Relaxed structures from a DFT study of N at the Σ19 (331)[1-10] symmetric tilt grain boundary in fcc Cu

They can include metastable forms and reference structures, such as a clean host or a free molecule. Learned potentials proposed many of the starting structures, and made any amorphous part.

A slab (Cu224N), relaxed in r2SCAN with the first 40 atoms held:
225
Lattice="10.1135 0 0 5.0567 11.0209 0 0 0 35.09" pbc="T T F"
Cu 2.552 3.727 16.193
Cu 5.08 3.727 16.193
Cu 7.609 3.727 16.193
Cu 10.136 3.727 16.193
Cu 6.344 9.017 16.222
Cu 8.873 9.017 16.222
Cu 11.401 9.017 16.222
Cu 13.929 9.017 16.222
Cu 5.08 7.002 16.866
Cu 7.609 7.002 16.866
Cu 10.136 7.002 16.866
Cu 12.665 7.002 16.866
Cu 1.288 1.802 16.977
Cu 3.816 1.802 16.977
Cu 6.344 1.802 16.977
Cu 8.873 1.802 16.977
Cu 3.816 5.092 17.889
Cu 6.344 5.092 17.889
Cu 8.873 5.092 17.889
Cu 11.401 5.092 17.889
Cu 6.344 10.6 18.014
Cu 8.873 10.6 18.014
Cu 11.401 10.6 18.014
Cu 13.929 10.6 18.014
Cu 3.816 7.354 18.901
Cu 6.344 7.354 18.901
Cu 8.873 7.354 18.901
Cu 11.401 7.354 18.901
Cu 2.552 1.525 19.023
Cu 5.08 1.525 19.023
Cu 7.609 1.525 19.023
Cu 10.136 1.525 19.023
Cu 3.816 3.534 19.698
Cu 6.344 3.534 19.698
Cu 8.873 3.534 19.698
Cu 11.401 3.534 19.698
Cu 5.08 9.261 19.727
Cu 7.609 9.261 19.727
Cu 10.136 9.261 19.727
Cu 12.665 9.261 19.727
Cu 10.146 5.857 6.397
Cu 1.289 0.45 6.475
Cu 8.893 0.45 6.474
Cu 3.815 0.48 6.466
Cu 6.367 0.48 6.466
Cu 5.091 5.906 6.478
Cu 7.579 5.868 6.454
Cu 12.716 5.87 6.455
N 10.144 7.699 6.544
Cu 10.149 9.487 7.008
Cu 8.89 3.877 7.143
Cu 11.404 3.879 7.144
Cu 3.826 3.876 7.164
Cu 6.355 3.876 7.163
Cu 5.091 9.441 7.18
Cu 7.584 9.475 7.185
Cu 12.712 9.476 7.183
Cu 8.833 7.445 7.941
Cu 11.459 7.447 7.939
Cu 2.557 1.914 7.979
Cu 5.09 1.913 7.976
Cu 7.623 1.914 7.98
Cu 10.146 1.917 7.983
Cu 3.839 7.433 7.962
Cu 6.34 7.432 7.963
Cu 10.144 5.343 8.81
Cu 2.56 5.359 8.814
Cu 5.088 5.351 8.823
Cu 7.616 5.358 8.814
Cu 6.353 10.889 8.848
Cu 8.892 10.874 8.826
Cu 11.397 10.874 8.825
Cu 13.936 10.889 8.848
Cu 3.824 3.309 9.628
Cu 6.35 3.309 9.628
Cu 8.877 3.315 9.629
Cu 11.412 3.316 9.629
Cu 12.679 8.85 9.639
Cu 5.088 8.858 9.645
Cu 7.609 8.85 9.641
Cu 10.144 8.858 9.634
Cu 3.825 6.821 10.435
Cu 6.35 6.82 10.436
Cu 8.873 6.821 10.429
Cu 11.414 6.822 10.428
Cu 2.563 1.294 10.466
Cu 5.088 1.289 10.466
Cu 7.612 1.294 10.465
Cu 10.144 1.297 10.468
Cu 2.56 4.761 11.242
Cu 5.087 4.763 11.242
Cu 7.614 4.761 11.241
Cu 10.143 4.768 11.237
Cu 6.35 10.309 11.31
Cu 8.878 10.303 11.298
Cu 11.411 10.303 11.298
Cu 13.937 10.307 11.31
Cu 1.293 2.724 12.093
Cu 3.824 2.723 12.092
Cu 6.349 2.723 12.092
Cu 8.878 2.724 12.092
Cu 5.086 8.288 12.091
Cu 7.613 8.288 12.098
Cu 10.143 8.285 12.085
Cu 12.673 8.288 12.097
Cu 3.82 6.221 12.857
Cu 6.351 6.221 12.857
Cu 8.876 6.22 12.857
Cu 11.407 6.219 12.857
Cu 2.559 0.716 12.972
Cu 5.085 0.712 12.971
Cu 7.612 0.716 12.972
Cu 10.143 0.718 12.978
Cu 2.556 4.174 13.688
Cu 5.085 4.174 13.689
Cu 7.615 4.173 13.689
Cu 10.143 4.175 13.686
Cu 6.349 9.749 13.807
Cu 8.879 9.747 13.803
Cu 11.406 9.748 13.802
Cu 13.936 9.751 13.806
Cu 5.085 7.679 14.485
Cu 7.615 7.678 14.488
Cu 10.142 7.678 14.481
Cu 12.67 7.679 14.487
Cu 1.295 2.16 14.577
Cu 3.824 2.16 14.575
Cu 6.35 2.161 14.575
Cu 8.878 2.161 14.577
Cu 3.818 5.636 15.272
Cu 6.348 5.635 15.271
Cu 8.876 5.635 15.273
Cu 11.403 5.636 15.274
Cu 2.554 0.102 15.589
Cu 5.083 0.102 15.587
Cu 7.611 0.102 15.588
Cu 10.139 0.102 15.592
Cu 5.079 5.648 20.296
Cu 7.609 5.648 20.3
Cu 10.137 5.648 20.299
Cu 12.664 5.648 20.3
Cu 1.288 0.157 20.624
Cu 3.817 0.157 20.624
Cu 6.345 0.157 20.624
Cu 8.873 0.157 20.624
Cu 3.812 7.694 21.319
Cu 6.342 7.695 21.319
Cu 8.87 7.694 21.319
Cu 11.398 7.694 21.319
Cu 2.55 2.191 21.416
Cu 5.079 2.192 21.416
Cu 7.607 2.192 21.416
Cu 10.135 2.191 21.415
Cu 3.813 4.269 22.095
Cu 6.341 4.269 22.095
Cu 8.87 4.269 22.095
Cu 11.398 4.269 22.096
Cu 5.077 9.709 22.216
Cu 7.605 9.709 22.215
Cu 10.134 9.709 22.216
Cu 12.662 9.709 22.215
Cu 5.077 6.257 22.919
Cu 7.605 6.256 22.921
Cu 10.134 6.257 22.921
Cu 12.662 6.257 22.921
Cu 1.284 0.733 23.041
Cu 3.813 0.733 23.041
Cu 6.342 0.732 23.041
Cu 8.87 0.732 23.041
Cu 2.55 2.803 23.803
Cu 5.078 2.803 23.805
Cu 7.606 2.803 23.803
Cu 10.135 2.803 23.804
Cu 3.813 8.259 23.815
Cu 6.342 8.259 23.815
Cu 8.87 8.259 23.814
Cu 11.399 8.259 23.814
Cu 3.813 4.829 24.587
Cu 6.341 4.83 24.587
Cu 8.87 4.829 24.588
Cu 11.398 4.829 24.588
Cu 5.077 10.3 24.665
Cu 7.605 10.3 24.664
Cu 10.134 10.3 24.665
Cu 12.662 10.3 24.665
Cu 5.078 6.822 25.435
Cu 7.606 6.822 25.436
Cu 10.134 6.822 25.436
Cu 12.663 6.822 25.436
Cu 1.285 1.327 25.458
Cu 3.814 1.326 25.458
Cu 6.342 1.326 25.458
Cu 8.87 1.326 25.457
Cu 2.549 3.382 26.229
Cu 5.077 3.382 26.229
Cu 7.605 3.382 26.228
Cu 10.134 3.382 26.229
Cu 6.342 8.854 26.263
Cu 8.87 8.855 26.263
Cu 11.398 8.855 26.263
Cu 13.927 8.854 26.263
Cu 3.813 5.425 27.104
Cu 6.341 5.425 27.104
Cu 8.87 5.425 27.104
Cu 11.398 5.425 27.104
Cu 5.078 10.935 27.141
Cu 7.607 10.935 27.141
Cu 10.135 10.935 27.141
Cu 12.663 10.935 27.141
Cu 1.285 1.921 27.895
Cu 3.814 1.921 27.895
Cu 6.342 1.921 27.895
Cu 8.871 1.921 27.895
Cu 5.078 7.401 27.911
Cu 7.606 7.401 27.912
Cu 10.135 7.401 27.912
Cu 12.663 7.401 27.912
Cu 2.55 3.93 28.595
Cu 5.078 3.931 28.595
Cu 7.606 3.931 28.594
Cu 10.135 3.93 28.595
Cu 6.343 9.416 28.614
Cu 8.872 9.416 28.614
Cu 11.4 9.416 28.614
Cu 13.929 9.416 28.614

A slab (Cu224N), relaxed in r2SCAN with the first 40 atoms held:
225
Lattice="10.1135 0 0 5.0567 11.0209 0 0 0 35.09" pbc="T T F"
Cu 2.552 3.727 16.193
Cu 5.08 3.727 16.193
Cu 7.609 3.727 16.193
Cu 10.136 3.727 16.193
Cu 6.344 9.017 16.222
Cu 8.873 9.017 16.222
Cu 11.401 9.017 16.222
Cu 13.929 9.017 16.222
Cu 5.08 7.002 16.866
Cu 7.609 7.002 16.866
Cu 10.136 7.002 16.866
Cu 12.665 7.002 16.866
Cu 1.288 1.802 16.977
Cu 3.816 1.802 16.977
Cu 6.344 1.802 16.977
Cu 8.873 1.802 16.977
Cu 3.816 5.092 17.889
Cu 6.344 5.092 17.889
Cu 8.873 5.092 17.889
Cu 11.401 5.092 17.889
Cu 6.344 10.6 18.014
Cu 8.873 10.6 18.014
Cu 11.401 10.6 18.014
Cu 13.929 10.6 18.014
Cu 3.816 7.354 18.901
Cu 6.344 7.354 18.901
Cu 8.873 7.354 18.901
Cu 11.401 7.354 18.901
Cu 2.552 1.525 19.023
Cu 5.08 1.525 19.023
Cu 7.609 1.525 19.023
Cu 10.136 1.525 19.023
Cu 3.816 3.534 19.698
Cu 6.344 3.534 19.698
Cu 8.873 3.534 19.698
Cu 11.401 3.534 19.698
Cu 5.08 9.261 19.727
Cu 7.609 9.261 19.727
Cu 10.136 9.261 19.727
Cu 12.665 9.261 19.727
Cu 1.291 0.406 6.47
Cu 3.82 0.406 6.471
Cu 6.348 0.406 6.471
Cu 8.876 0.406 6.47
Cu 5.084 5.935 6.475
Cu 7.612 5.935 6.474
Cu 10.141 5.935 6.474
Cu 12.669 5.934 6.474
Cu 3.82 3.914 7.165
Cu 6.348 3.914 7.165
Cu 8.877 3.914 7.165
Cu 11.405 3.914 7.164
Cu 5.083 9.421 7.18
Cu 7.612 9.421 7.181
Cu 10.14 9.421 7.181
Cu 12.669 9.421 7.181
Cu 2.554 1.916 7.945
Cu 5.083 1.916 7.945
Cu 7.611 1.916 7.945
Cu 10.139 1.916 7.945
Cu 3.818 7.436 7.968
Cu 6.347 7.436 7.968
Cu 8.875 7.436 7.968
Cu 11.404 7.436 7.968
Cu 2.554 5.365 8.825
Cu 5.082 5.366 8.826
Cu 7.61 5.366 8.825
Cu 10.139 5.366 8.825
Cu 6.346 10.882 8.837
Cu 8.874 10.882 8.837
Cu 11.402 10.882 8.837
Cu 13.931 10.882 8.837
Cu 3.817 3.309 9.617
Cu 6.346 3.309 9.616
Cu 8.874 3.309 9.616
Cu 11.402 3.309 9.616
Cu 5.081 8.852 9.645
Cu 7.609 8.852 9.646
Cu 10.138 8.852 9.646
Cu 12.666 8.852 9.645
Cu 3.817 6.822 10.445
Cu 6.346 6.822 10.445
Cu 8.874 6.822 10.444
Cu 11.402 6.822 10.444
Cu 2.553 1.295 10.456
Cu 5.081 1.295 10.456
Cu 7.61 1.295 10.456
Cu 10.138 1.295 10.456
Cu 2.553 4.756 11.241
Cu 5.082 4.757 11.241
Cu 7.61 4.757 11.241
Cu 10.138 4.756 11.241
Cu 6.346 10.309 11.304
Cu 8.874 10.309 11.304
Cu 11.402 10.309 11.303
Cu 13.931 10.309 11.304
Cu 1.289 2.721 12.087
Cu 3.817 2.72 12.088
Cu 6.346 2.72 12.087
Cu 8.874 2.721 12.087
Cu 5.081 8.292 12.099
Cu 7.609 8.291 12.1
Cu 10.138 8.291 12.099
Cu 12.666 8.291 12.099
Cu 3.817 6.218 12.858
Cu 6.345 6.218 12.858
Cu 8.873 6.219 12.858
Cu 11.402 6.218 12.858
Cu 2.553 0.716 12.971
Cu 5.081 0.716 12.971
Cu 7.61 0.716 12.97
Cu 10.138 0.716 12.971
Cu 2.553 4.171 13.688
Cu 5.082 4.17 13.688
Cu 7.61 4.171 13.688
Cu 10.138 4.17 13.688
Cu 6.345 9.752 13.807
Cu 8.874 9.751 13.807
Cu 11.402 9.751 13.807
Cu 13.931 9.751 13.807
Cu 5.083 7.679 14.487
Cu 7.612 7.679 14.488
Cu 10.14 7.679 14.487
Cu 12.669 7.679 14.486
Cu 1.291 2.159 14.575
Cu 3.819 2.159 14.575
Cu 6.347 2.159 14.575
Cu 8.875 2.159 14.575
Cu 3.818 5.635 15.27
Cu 6.346 5.635 15.271
Cu 8.875 5.635 15.271
Cu 11.403 5.635 15.271
Cu 2.553 0.103 15.59
Cu 5.081 0.103 15.59
Cu 7.609 0.103 15.589
Cu 10.138 0.103 15.59
Cu 5.082 5.647 20.302
Cu 7.608 5.648 20.299
Cu 10.136 5.647 20.296
Cu 12.665 5.645 20.295
Cu 1.29 0.162 20.63
Cu 3.816 0.159 20.626
Cu 6.344 0.157 20.618
Cu 8.875 0.16 20.624
Cu 3.819 7.692 21.313
Cu 6.345 7.7 21.32
Cu 8.869 7.702 21.317
Cu 11.401 7.697 21.311
Cu 2.55 2.187 21.424
Cu 5.079 2.189 21.419
Cu 7.609 2.188 21.416
Cu 10.138 2.19 21.428
Cu 3.814 4.262 22.097
Cu 6.345 4.264 22.096
Cu 8.871 4.261 22.096
Cu 11.397 4.257 22.097
Cu 5.086 9.719 22.209
Cu 7.607 9.722 22.224
Cu 10.135 9.714 22.211
Cu 12.667 9.709 22.199
Cu 12.665 6.248 22.899
Cu 5.083 6.253 22.919
Cu 7.608 6.258 22.914
Cu 10.133 6.254 22.899
Cu 6.343 0.724 23.035
Cu 8.874 0.731 23.049
Cu 1.288 0.738 23.071
Cu 3.816 0.731 23.054
Cu 2.547 2.793 23.819
Cu 5.078 2.795 23.809
Cu 7.605 2.788 23.806
Cu 10.129 2.791 23.838
Cu 3.832 8.264 23.787
Cu 6.352 8.27 23.812
Cu 8.87 8.271 23.809
Cu 11.402 8.258 23.79
Cu 3.814 4.816 24.585
Cu 6.344 4.82 24.586
Cu 8.863 4.821 24.574
Cu 11.395 4.819 24.568
Cu 12.663 10.276 24.637
Cu 5.085 10.298 24.665
Cu 7.609 10.316 24.699
Cu 10.134 10.289 24.673
Cu 6.329 1.305 25.445
Cu 5.111 6.822 25.422
Cu 7.609 6.831 25.418
Cu 10.137 6.828 25.389
Cu 12.701 6.838 25.371
Cu 3.804 1.327 25.479
Cu 8.856 1.31 25.485
Cu 1.269 1.354 25.534
Cu 5.075 3.373 26.231
Cu 7.594 3.358 26.221
Cu 13.936 8.823 26.248
Cu 2.527 3.376 26.256
Cu 10.096 3.414 26.28
Cu 8.88 8.84 26.283
Cu 11.389 8.803 26.253
Cu 6.365 8.855 26.275
Cu 8.88 5.466 27.027
Cu 11.488 5.477 26.971
Cu 3.888 5.441 27.057
Cu 6.408 5.396 27.12
Cu 12.6 10.837 27.074
Cu 5.1 10.888 27.115
Cu 10.093 10.923 27.147
Cu 7.574 11.001 27.212
Cu 6.308 1.891 27.863
Cu 3.761 1.972 27.915
Cu 5.107 7.398 27.906
Cu 7.623 7.389 27.923
Cu 12.693 7.373 27.927
Cu 8.762 1.627 27.983
Cu 10.166 7.317 27.975
Cu 1.124 2.12 28.103
Cu 7.859 3.827 28.591
Cu 5.19 3.932 28.585
Cu 2.662 4.081 28.593
Cu 6.351 9.399 28.631
Cu 8.87 9.391 28.62
Cu 11.38 9.375 28.606
Cu 13.922 9.42 28.591
Cu 10.339 4.641 28.808
N 9.6 2.982 28.901

A slab (Cu224N), relaxed in r2SCAN with the first 40 atoms held:
225
Lattice="10.1135 0 0 5.0567 11.0209 0 0 0 35.09" pbc="T T F"
Cu 2.552 3.727 16.193
Cu 5.08 3.727 16.193
Cu 7.609 3.727 16.193
Cu 10.136 3.727 16.193
Cu 6.344 9.017 16.222
Cu 8.873 9.017 16.222
Cu 11.401 9.017 16.222
Cu 13.929 9.017 16.222
Cu 5.08 7.002 16.866
Cu 7.609 7.002 16.866
Cu 10.136 7.002 16.866
Cu 12.665 7.002 16.866
Cu 1.288 1.802 16.977
Cu 3.816 1.802 16.977
Cu 6.344 1.802 16.977
Cu 8.873 1.802 16.977
Cu 3.816 5.092 17.889
Cu 6.344 5.092 17.889
Cu 8.873 5.092 17.889
Cu 11.401 5.092 17.889
Cu 6.344 10.6 18.014
Cu 8.873 10.6 18.014
Cu 11.401 10.6 18.014
Cu 13.929 10.6 18.014
Cu 3.816 7.354 18.901
Cu 6.344 7.354 18.901
Cu 8.873 7.354 18.901
Cu 11.401 7.354 18.901
Cu 2.552 1.525 19.023
Cu 5.08 1.525 19.023
Cu 7.609 1.525 19.023
Cu 10.136 1.525 19.023
Cu 3.816 3.534 19.698
Cu 6.344 3.534 19.698
Cu 8.873 3.534 19.698
Cu 11.401 3.534 19.698
Cu 5.08 9.261 19.727
Cu 7.609 9.261 19.727
Cu 10.136 9.261 19.727
Cu 12.665 9.261 19.727
N 10.138 2.211 6.341
Cu 1.289 0.689 6.44
Cu 8.878 0.687 6.44
Cu 3.82 0.458 6.485
Cu 6.348 0.456 6.485
Cu 7.635 5.846 6.464
Cu 12.647 5.846 6.464
Cu 5.084 5.899 6.452
Cu 10.142 5.854 6.472
Cu 8.886 3.671 6.903
Cu 11.394 3.671 6.899
Cu 7.579 9.517 7.149
Cu 12.702 9.516 7.149
Cu 3.82 3.881 7.167
Cu 6.348 3.88 7.169
Cu 10.14 9.444 7.166
Cu 5.083 9.545 7.156
Cu 8.872 7.435 7.907
Cu 11.408 7.435 7.907
Cu 3.818 7.46 7.895
Cu 6.349 7.461 7.894
Cu 5.083 1.917 7.992
Cu 2.618 1.911 8.07
Cu 7.548 1.909 8.071
Cu 10.139 1.881 8.244
Cu 2.526 5.325 8.776
Cu 7.638 5.325 8.777
Cu 10.139 5.295 8.771
Cu 5.083 5.382 8.801
Cu 8.882 10.865 8.848
Cu 11.396 10.865 8.848
Cu 6.359 10.87 8.853
Cu 13.919 10.869 8.853
Cu 5.082 8.836 9.613
Cu 7.616 8.829 9.613
Cu 10.139 8.832 9.617
Cu 12.662 8.828 9.612
Cu 3.831 3.337 9.652
Cu 6.334 3.336 9.653
Cu 8.852 3.336 9.672
Cu 11.426 3.336 9.672
Cu 3.808 6.811 10.403
Cu 6.357 6.811 10.405
Cu 8.883 6.802 10.402
Cu 11.397 6.802 10.401
Cu 2.555 1.288 10.497
Cu 5.082 1.292 10.473
Cu 7.609 1.287 10.497
Cu 10.139 1.274 10.553
Cu 2.559 4.778 11.249
Cu 5.082 4.779 11.248
Cu 7.606 4.779 11.249
Cu 10.14 4.771 11.246
Cu 6.35 10.28 11.306
Cu 8.876 10.29 11.3
Cu 11.403 10.29 11.298
Cu 13.927 10.28 11.305
Cu 1.294 2.73 12.12
Cu 3.82 2.729 12.102
Cu 6.343 2.729 12.103
Cu 8.87 2.73 12.12
Cu 5.082 8.266 12.072
Cu 7.616 8.272 12.08
Cu 10.14 8.272 12.078
Cu 12.663 8.271 12.079
Cu 3.819 6.225 12.856
Cu 6.345 6.225 12.856
Cu 8.873 6.222 12.853
Cu 11.402 6.222 12.853
Cu 2.552 0.708 12.98
Cu 5.081 0.711 12.969
Cu 7.611 0.708 12.98
Cu 10.139 0.7 13.001
Cu 2.557 4.181 13.694
Cu 5.082 4.18 13.695
Cu 7.607 4.179 13.696
Cu 10.138 4.182 13.695
Cu 6.347 9.733 13.797
Cu 8.876 9.741 13.797
Cu 11.402 9.741 13.798
Cu 13.933 9.733 13.798
Cu 5.083 7.677 14.485
Cu 7.612 7.676 14.484
Cu 10.14 7.678 14.482
Cu 12.667 7.677 14.484
Cu 1.291 2.163 14.582
Cu 3.821 2.16 14.578
Cu 6.344 2.159 14.576
Cu 8.874 2.162 14.581
Cu 3.816 5.639 15.274
Cu 6.345 5.638 15.275
Cu 8.874 5.638 15.274
Cu 11.402 5.638 15.274
Cu 2.552 0.1 15.584
Cu 5.082 0.1 15.586
Cu 7.611 0.1 15.579
Cu 10.138 0.099 15.591
Cu 5.079 5.648 20.297
Cu 7.607 5.649 20.298
Cu 10.135 5.649 20.297
Cu 12.664 5.649 20.3
Cu 1.287 0.156 20.624
Cu 3.815 0.157 20.623
Cu 6.344 0.157 20.623
Cu 8.872 0.156 20.624
Cu 3.81 7.695 21.319
Cu 6.338 7.694 21.318
Cu 8.867 7.695 21.319
Cu 11.395 7.695 21.319
Cu 2.547 2.191 21.415
Cu 5.076 2.192 21.417
Cu 7.605 2.191 21.415
Cu 10.133 2.191 21.415
Cu 3.809 4.269 22.095
Cu 6.337 4.269 22.095
Cu 8.865 4.269 22.095
Cu 11.394 4.269 22.094
Cu 5.073 9.709 22.216
Cu 7.602 9.709 22.215
Cu 10.13 9.71 22.215
Cu 12.659 9.709 22.216
Cu 5.072 6.257 22.919
Cu 7.601 6.257 22.92
Cu 10.129 6.257 22.919
Cu 12.657 6.257 22.92
Cu 1.28 0.732 23.041
Cu 3.808 0.732 23.04
Cu 6.337 0.732 23.04
Cu 8.865 0.732 23.042
Cu 2.544 2.803 23.803
Cu 5.072 2.803 23.805
Cu 7.6 2.803 23.803
Cu 10.129 2.803 23.803
Cu 3.808 8.259 23.815
Cu 6.336 8.259 23.814
Cu 8.865 8.259 23.814
Cu 11.392 8.259 23.815
Cu 3.806 4.83 24.587
Cu 6.334 4.83 24.587
Cu 8.863 4.829 24.587
Cu 11.391 4.829 24.587
Cu 5.07 10.3 24.666
Cu 7.599 10.3 24.665
Cu 10.127 10.3 24.665
Cu 12.655 10.3 24.665
Cu 5.07 6.823 25.435
Cu 7.599 6.823 25.436
Cu 10.127 6.822 25.435
Cu 12.655 6.823 25.436
Cu 1.277 1.326 25.458
Cu 3.806 1.326 25.456
Cu 6.334 1.326 25.457
Cu 8.863 1.326 25.458
Cu 2.541 3.381 26.228
Cu 5.069 3.382 26.228
Cu 7.597 3.382 26.228
Cu 10.125 3.382 26.228
Cu 6.334 8.854 26.263
Cu 8.862 8.854 26.263
Cu 11.39 8.854 26.263
Cu 13.919 8.854 26.263
Cu 3.805 5.425 27.103
Cu 6.333 5.425 27.103
Cu 8.861 5.425 27.104
Cu 11.39 5.425 27.103
Cu 5.07 10.935 27.142
Cu 7.598 10.935 27.141
Cu 10.126 10.935 27.141
Cu 12.655 10.935 27.141
Cu 1.276 1.921 27.895
Cu 3.805 1.921 27.894
Cu 6.333 1.921 27.894
Cu 8.861 1.921 27.895
Cu 5.07 7.4 27.911
Cu 7.598 7.401 27.911
Cu 10.126 7.401 27.911
Cu 12.655 7.401 27.911
Cu 2.541 3.93 28.594
Cu 5.07 3.93 28.594
Cu 7.598 3.931 28.594
Cu 10.126 3.93 28.595
Cu 6.335 9.415 28.614
Cu 8.863 9.416 28.613
Cu 11.392 9.416 28.613
Cu 13.92 9.415 28.614
